| Formula | Space group | System | Theory | Remark | Extrinsic diffusion activation energy (fixed vacancy concentration) [eV] |
|---|---|---|---|---|---|
| ZrB2 | P6/mmm | Re diffusion via vacancies, occupying the Zr lattice site, associated with a missing Zr atom | optB86b-vdW on r2SCAN geometries | the same calculation in r2SCAN missed its lab check; may not be converged with the cell's size | 5.10 |
| RhAl | Pm-3m | Li diffusion via vacancies, occupying the Rh lattice site, associated with a missing Rh atom | RPBE on r2SCAN geometries | the same calculation in r2SCAN missed its lab check; an upper bound | 3.12 |
| NiSi2 | Fm-3m | Os diffusion via vacancies, occupying the Ni lattice site, associated with a missing Ni atom | PBEsol on r2SCAN geometries | the same calculation in r2SCAN missed its lab check | 4.40 |
| MoN | Pnma | Mg migration by the vacancy mechanism, on Mo's site, paired with a vacancy of Mo, axes b < c < a | r2SCAN meta-GGA | this method missed its lab check; the perfect host can distort, which makes this less sure; a structure wasn't relaxed in its final electronic state | 2.53 |
| TaC | Fm-3m | Pd diffusion via vacancies, occupying the C lattice site, associated with a missing C atom | r2SCAN meta-GGA | this method missed its lab check | 3.21 |
| RuTi | Pm-3m | Cd diffusion via vacancies, occupying the Ti lattice site, associated with a missing Ti atom | optB86b-vdW on r2SCAN geometries | the same calculation in r2SCAN missed its lab check; may not be converged with the cell's size; an upper bound | 2.85 |
| Ru2Al3 | I4/mmm | Li diffusion via vacancies, occupying the Ru lattice site, associated with a missing Ru atom | PBEsol on r2SCAN geometries | the same calculation in r2SCAN missed its lab check; an upper bound | 2.88 |
| Ti3SiC2 | P63/mmc | Ag migration by the vacancy mechanism, on Si's site, paired with a vacancy of Si | optB86b-vdW on r2SCAN geometries | the same calculation in r2SCAN missed its lab check | 0.71 |
| Ta2C | P-3m1 | Ti diffusion via vacancies, occupying the Ta lattice site, associated with a missing Ta atom | r2SCAN meta-GGA | this method missed its lab check | 3.29 |
| RuAl | Pm-3m | Cd diffusion via vacancies, occupying the Al lattice site, associated with a missing Al atom | RPBE on r2SCAN geometries | the same calculation in r2SCAN missed its lab check; a structure wasn't relaxed in its final electronic state; an upper bound; the vacancy wasn't relaxed in its final electronic state | 2.70 |
| TiSi2 | Fddd | Sc diffusion via vacancies, substituting for Ti, as a complex with a vacant Ti site, axes ordered a < b < c | r2SCAN meta-GGA | this method missed its lab check; an upper bound | 3.83 |
| Ti2CN | I41/amd | Na diffusion via vacancies, ordered compound, not a random alloy, X_Ti–V_Ti pair (X = migrating atom) | optB86b-vdW on r2SCAN geometries | the same calculation in r2SCAN missed its lab check | 4.25 |